Within r2SCAN meta-GGA, a Zn atom (bonded to 4 O; 3.41 Å from the defect) at an O vacancy (charge +2; the missing O was bonded to 2 In and 2 Zn; nearest metals In at 2.2 Å, Zn at 2.2 Å, In at 2.3 Å, Zn at 2.8 Å and Zn at 3.4 Å) in amorphous In-Zn oxide (In:Zn = 1:2) (remark: such values missed their lab check; a learned potential made the glass) is found to have a nuclear quadrupole coupling constant C_Q of ⁶⁷Zn of 11.9 MHz and a quadrupolar asymmetry parameter ηQ of 0.55. A Zn atom (bonded to 4 O; 3.53 Å from the defect) at interstitial H (charge +1; as a hydroxyl; nearest metals Zn at 2.3 Å, Zn at 2.4 Å, In at 2.7 Å, Zn at 2.9 Å and Zn at 3.2 Å) in amorphous In-Zn oxide (In:Zn = 1:3) was studied in LAK on r²SCAN geometries (remark: such values missed their lab check; a learned potential made the glass; includes a lasting rearrangement of the glass), where its nuclear quadrupole coupling constant C_Q of ⁶⁷Zn equals 19.0 MHz. Within LAK on r²SCAN geometries, a Zn atom (bonded to 4 O; 3.43 Å from the defect) at an O vacancy holding one H (charge +1; as H on metal; the missing O was bonded to 4 Zn; nearest metals Zn at 1.8 Å, Zn at 1.9 Å, Zn at 2.6 Å, Zn at 2.7 Å and Zn at 3.1 Å) in amorphous GaZnO_x (Ga/Zn = 1/5) (remark: such values missed their lab check; a learned potential made the glass) is found to have a nuclear quadrupole coupling constant C_Q of ⁶⁷Zn of -12.9 MHz. Within r2SCAN meta-GGA, a Zn atom (bonded to 4 O; 2.35 Å from the defect) at interstitial H (charge +1; as a hydroxyl; nearest metals Ga at 2.3 Å, Ga at 2.3 Å, Zn at 2.4 Å, Ga at 2.7 Å and Zn at 3.0 Å) in amorphous GaZnO_x (Ga/Zn = 1/1) (remark: such values missed their lab check; a learned potential made the glass; includes a lasting rearrangement of the glass; the sign means little, as η is near 1) is found to have a nuclear quadrupole coupling constant C_Q of ⁶⁷Zn of 13.8 MHz and a quadrupolar asymmetry parameter ηQ of 0.96. Within r2SCAN meta-GGA, a Zn atom (bonded to 5 O; to 4 O without the defect; 3.43 Å from the defect) at an O vacancy with one H 2.2 Å away (charge -1; as H on metal; the missing O was bonded to 1 In and 2 Ga; the metals nearest to the vacant site are Ga at 1.0 Å, Ga at 1.8 Å, In at 2.7 Å, In at 3.0 Å and Zn at 3.4 Å) in amorphous mixed oxide of indium, gallium and zinc in the atomic proportions 2:1:1 (remark: such values missed their lab check; a learned potential made the glass; metals trap two of the electrons, and in HSE06 such forms are almost never as stable as charge +1) is found to have a nuclear quadrupole coupling constant C_Q of ⁶⁷Zn of -28.6 MHz and a quadrupolar asymmetry parameter ηQ of 0.89. A Zn atom (bonded to 4 O; 3.50 Å from the defect) at interstitial H (charge -1; as H on metal; nearest metals Zn at 1.6 Å, Zn at 1.7 Å, Zn at 2.0 Å, Zn at 2.7 Å and Zn at 3.4 Å) in amorphous GaZnO_x (Ga/Zn = 1/2) was studied in r2SCAN meta-GGA (remark: such values missed their lab check; a learned potential made the glass; usually not the lowest form at this charge; the sign means little, as η is near 1), where its nuclear quadrupole coupling constant C_Q of ⁶⁷Zn equals -31.2 MHz and its quadrupolar asymmetry parameter ηQ equals 0.95. Within r²SCAN with semicore states, a Zn atom (bonded to 4 O at 1.92 to 2.00 Å) (the lower in coupling of 2 such) in amorphous InZnO_x (In/Zn = 1/5) (defect-free, quenched sample 5) (remark: such values missed their lab check; a learned potential made the glass) is found to have a nuclear quadrupole coupling constant C_Q of ⁶⁷Zn of -16.1 MHz. Within LAK on r²SCAN geometries, a Zn atom (bonded to 4 O at 1.90 to 2.19 Å) in amorphous In-Zn oxide (In:Zn = 2:1) (defect-free, quenched sample 3) (remark: such values missed their lab check; a learned potential made the glass) is found to have a nuclear quadrupole coupling constant C_Q of ⁶⁷Zn of 29.6 MHz.